{"compound": "NbFeCo4", "space_group": "F-43m", "method": "DFT-r2SCAN", "remark": "doubtful: it includes the strain energy of another functional's geometry", "formation energy from the elements [eV atom⁻¹]": -0.04}
{"compound": "PdNiGe", "space_group": "#129", "method": "LAK", "D(E) averaged from about 0.4 eV below to about 0.4 eV above E_F [states/eV per atom]": 0.204}
{"compound": "Mg2YLuAu4Zn4", "space_group": "#10", "system": "1/1 superlattice", "method": "DFT-r2SCAN", "average distance from Y to its 14 nearest neighbors [Å]": 3.158, "average distance from Lu to its 14 nearest neighbors [Å]": 3.149}
{"compound": "La2Y2GePTe2", "space_group": "Cmmm", "system": "3 + 3 superlattice", "method": "DFT-r2SCAN", "D(E) averaged from about 0.4 eV below to about 0.4 eV above E_F [states/eV per atom]": 0.297}
{"compound": "CdHgOTe", "space_group": "I212121", "system": "1 + 1 superlattice", "method": "DFT-PBEsol", "reflectance at 589 nm [%]": 37.31, "optical constant n at 589 nm": 2.971, "k at 589 nm": 1.785, "optical constant n at 193 nm": 1.496, "k at 193 nm": 1.843}
{"compound": "MnCuCo4Sn2", "space_group": "#123", "system": "1/1 superlattice", "method": "HSE03", "remark": "doubtful: it relaxed to a cell whose proportions differ from the given one's by over 8%", "total magnetic moment per atom [μB/atom]": 1.40}
{"compound": "MnP-type IrSi", "space_group": "Pnma", "method": "DFT-HSE06", "D(E) averaged from about 0.4 eV below to about 0.4 eV above E_F [states/eV per atom]": 0.292}
{"compound": "Fe3Co", "space_group": "#59", "method": "DFT-HSE06", "remark": "doubtful: it relaxed to a cell whose proportions differ from the given one's by over 8%", "volume per atom [Å³ per atom]": 12.5}
{"compound": "TaFe2Ni2Zn", "space_group": "P-4m2", "system": "2 + 2 superlattice", "method": "PBEsol+DMFT", "largest lasting magnetic moment of any d shell in the paramagnetic regime [μ_B]": 0.644, "instantaneous d-shell moment (maximum over sites) [μ_B]": 1.866, "quasiparticle mass enhancement": 1.724}
{"compound": "trititanium aluminide (Ti3Al)", "space_group": "#194", "method": "DFT-HSE06", "remark": "doubtful: it includes the strain energy of another functional's geometry", "formation energy from the elements [eV atom⁻¹]": -0.30, "experiment": "formation enthalpy = -100.4 kJ/mol (300 K)"}
{"compound": "MgRu2CoC", "space_group": "#123", "method": "HSE03", "D(E) averaged from about 0.4 eV below to about 0.4 eV above E_F [states/eV per atom]": 0.487}
{"compound": "KRbEu2O4", "space_group": "#10", "system": "1/1 superlattice", "method": "DFT-r2SCAN", "formation energy from the elements [eV atom⁻¹]": -2.60}